DFT results

* rhombohedral zinc hexafluorozirconate (ZnZrF6) in R-3, no. 148: r2SCAN volume 16.2 Å³ per atom